CdZn2O3 (P63mc) / GGA-PBEsol / Voigt–Reuss–Hill shear modulus: 28.61 GPa / VRH Young's modulus: 79.75 GPa / single-crystal elastic constant C11: 160.5 GPa / single-crystal elastic constant C12: 100.1 GPa / single-crystal elastic constant C13: 101.4 GPa / single-crystal elastic constant C33: 210.8 GPa
ST12 Ge / Tersoff (force field) / Voigt–Reuss–Hill shear modulus: 22.03 GPa / VRH Young's modulus: 54.13 GPa / energy relative to the P63/mmc phase: 484.7 meV/atom / Voigt-Reuss-Hill Poisson ratio ν$_{VRH}$: 0.229 / Vickers hardness (empirical model): 3.326 GPa / longitudinal wave speed c$_{L}$ in a polycrystal: 3.363 km s⁻¹; vs experiment: Ge (Fd-3m): shear modulus = 54.5 GPa (isotropic aggregate from single-crystal data), Poisson's ratio = 0.28, Vickers hardness = 7.5 GPa (single crystal, 300 K), longitudinal speed of sound = 5400 m/s; Ge (diamond, Fd-3m): Young's modulus = 136 GPa (isotropic polycrystal average)
Ge$_{3}$C (P-4m2, no. 115) / PET-OMAD-S (machine-learned potential) / Voigt–Reuss–Hill shear modulus: 57.12 GPa / VRH Young's modulus: 144.7 GPa / single-crystal elastic constant C11: 167.8 GPa / single-crystal elastic constant C12: 62.86 GPa / single-crystal elastic constant C13: 74.06 GPa / single-crystal elastic constant C33: 171.7 GPa
Ag$_{2}$ZnSnS$_{4}$ (Pmn2$_{1}$, no. 31) / GGA-PBEsol / Voigt–Reuss–Hill shear modulus: 18.87 GPa / VRH Young's modulus: 51.58 GPa / energy relative to the I-4 phase: 10.76 meV/atom / Voigt-Reuss-Hill Poisson ratio ν$_{VRH}$: 0.367 / longitudinal wave speed c$_{L}$ in a polycrystal: 4.268 km s⁻¹
BaAlGaO3Br2 (P-62c) / SevenNet-0 (machine-learned potential) / Voigt–Reuss–Hill shear modulus: 20.28 GPa / VRH Young's modulus: 51.51 GPa / single-crystal elastic constant C11: 117.3 GPa / single-crystal elastic constant C12: 41.56 GPa / single-crystal elastic constant C13: 5.71 GPa / single-crystal elastic constant C33: 45.95 GPa
Zn$_{2}$HgSeTe$_{2}$ (I-4m2, no. 119) / GGA-PBEsol / Voigt–Reuss–Hill shear modulus: 20.50 GPa / VRH Young's modulus: 54.27 GPa / single-crystal elastic constant C11: 84.43 GPa / single-crystal elastic constant C12: 27.53 GPa / single-crystal elastic constant C13: 42.65 GPa
SnGe$_{2}$SiO$_{8}$ (Cmm2, no. 35) / GGA-PBEsol / Voigt–Reuss–Hill shear modulus: 130.0 GPa / VRH Young's modulus: 328.7 GPa / reciprocal of the direction-averaged inverse hole effective mass: 1.332 m_e
PbCdTe$_{2}$ (R-3m, no. 166) / revPBE / Voigt–Reuss–Hill shear modulus: 17.67 GPa / VRH Young's modulus: 46.10 GPa / single-crystal elastic constant C11: 60.54 GPa / single-crystal elastic constant C12: 28.89 GPa / single-crystal elastic constant C13: 28.67 GPa / single-crystal elastic constant C33: 59.32 GPa
YInAl$_{2}$N$_{4}$ (P4/mmm, no. 123), lattice fixed to that of ScInAl$_{2}$N$_{4}$ / GGA-PBEsol / Voigt–Reuss–Hill shear modulus: 170.8 GPa / VRH Young's modulus: 427.4 GPa / single-crystal elastic constant C11: 520.3 GPa / single-crystal elastic constant C12: 176.4 GPa / single-crystal elastic constant C13: 174.1 GPa
MgSiO3 (R32) / rigid-ion Morse (force field) / Voigt–Reuss–Hill shear modulus: 75.20 GPa / VRH Young's modulus: 202.0 GPa / single-crystal elastic constant C11: 339.9 GPa / single-crystal elastic constant C12: 177.6 GPa / single-crystal elastic constant C13: 110.5 GPa / single-crystal elastic constant C33: 457.0 GPa; vs experiment: MgSiO3 (orthorhombic perovskite, Pnma): shear modulus = 184 GPa; MgSiO3 (phase not stated): Young's modulus = 90 GPa (ceramic)
HfW2MoN4 (P-3m1) / MACE-MPA-0 (machine-learned potential) / Voigt–Reuss–Hill shear modulus: 163.2 GPa / VRH Young's modulus: 424.4 GPa / single-crystal elastic constant C11: 533.1 GPa / single-crystal elastic constant C12: 257.7 GPa / single-crystal elastic constant C13: 230.2 GPa / single-crystal elastic constant C33: 704.8 GPa
CdZnTe$_{2}$ (P3m1, no. 156) / r²SCAN / Voigt–Reuss–Hill shear modulus: 18.24 GPa / VRH Young's modulus: 48.05 GPa / single-crystal elastic constant C11: 67.48 GPa / single-crystal elastic constant C12: 32.66 GPa / single-crystal elastic constant C13: 26.64 GPa
MnCo$_{2}$Ni$_{3}$ (C2/m, no. 12) / MACE-MPA-0 (machine-learned potential) / Voigt–Reuss–Hill shear modulus: 100.1 GPa / VRH Young's modulus: 252.9 GPa
RuPdNiSi$_{6}$ (P3m1, no. 156) / PET-OMat-S (machine-learned potential) / Voigt–Reuss–Hill shear modulus: 24.11 GPa / VRH Young's modulus: 68.44 GPa / single-crystal elastic constant C11: 176.7 GPa / single-crystal elastic constant C12: 118.1 GPa / single-crystal elastic constant C13: 132.5 GPa / single-crystal elastic constant C33: 158.1 GPa
Mg$_{3}$ZnO$_{4}$ (Cmmm, no. 65) / GGA-PBEsol / Voigt–Reuss–Hill shear modulus: 105.5 GPa / VRH Young's modulus: 260.7 GPa / Voigt-Reuss-Hill Poisson ratio ν$_{VRH}$: 0.236 / longitudinal wave speed c$_{L}$ in a polycrystal: 8.282 km s⁻¹ / polycrystalline shear wave velocity: 4.870 km s⁻¹
4H-ZnS (P6$_{3}$mc, no. 186), P63mc symmetry prior to optimization / GGA-PBEsol / Voigt–Reuss–Hill shear modulus: 34.43 GPa / VRH Young's modulus: 90.18 GPa / energy relative to the R3m phase: -0.64 meV/atom; vs experiment: ZnS (phase not stated): shear modulus = 31 GPa (polycrystal, 298 K), Young's modulus = 75 GPa (polycrystal, CVD)